DFT results

We ran r2SCAN+rVV10 on the reaction O-H* + TiF4 → O-TiF3* + HF (first ligand exchange) on α-cristobalite SiO2(101) with 4.9 single silanols per nm² (1.63 nm² cell) and found that its ΔZPE (adsorbed reactants → transition state) is -0.07 eV, its ΔZPE (separated reactants → transition state) is -0.03 eV, its ZPE correction to the pre-reaction adsorption energy is 0.05 eV and its reaction zero-point energy change ΔZPE (infinitely separated reactants to infinitely separated products) is -0.07 eV.
When the reaction SiH3CH3(g) → SiH2CH3* + H* (dissociative adsorption) at the two atoms of one dimer (bare Si and bare Si) on clean Si(001)-2×1 at an in-plane strain of −1.5% (2.29 nm² cell) is calculated with r2SCAN+rVV10, the zero-point vibrational energy (ZPVE) correction to the barrier height, measured from the adsorbed state is -0.02 eV, the ZPE(TS) − ZPE(separated reactants) is 0.01 eV, the ZPE correction to the adsorption energy of the unreacted adsorbed state is 0.03 eV and the ZPE contribution to the overall reaction energy, from the separated reactants to the product is 0.04 eV.
We ran r2SCAN+rVV10 on the reaction H* + H* → H2(g) (recombinative desorption) with one atom from each of two neighbouring top atoms that aren't dimerised (GeH-H and GeH-H) on H-covered Si(001)-2×1, with its top three layers of Ge (2.36 nm² cell) and found that its ZPE contribution to the activation energy is -0.15 eV and its ΔZPE of reaction (to separated products) is -0.13 eV.